Computed values

Compound; Symmetry; Case; Functional; Remark; Surface energy γ [J/m²]
Cs₂NaLiHfO₄; P1̄; (1 0 0) facet; r²SCAN; -; 0.41
RbPbNb₃MoO₁₂; R3m; (112̄0) facet; r²SCAN; -; 0.44
V2WO8; Cm; (201) surface; r²SCAN+rVV10; may be polar; 0.84
GeClF; Pnma; (1 0 1) facet; r²SCAN; -; 0.09
NaAu₃Hf₂O₆; C2/m; (1 0 0) facet; r²SCAN; -; 0.79
ZnBeS2; Pmn21; (122) surface; r²SCAN; -; 0.58
KYHf₃CN₄; P6₃mc; (0001) facet; r²SCAN; may be polar; 0.80
MgAl₂Te₄; I4̄; (2 1 1) facet; r²SCAN+rVV10; -; 0.56
GaTiTaO6; P42nm; (100) surface; r²SCAN; -; 1.12
CaB2O4; Pbcn; (001) surface; r²SCAN; -; 0.44
Ti₂PoO₆; C2/c; (1 1 1) facet; r²SCAN; perhaps lowered by a distortion; 0.89
CsCu3Se3; P63/mcm; (10-11) surface; r²SCAN+rVV10; -; 0.13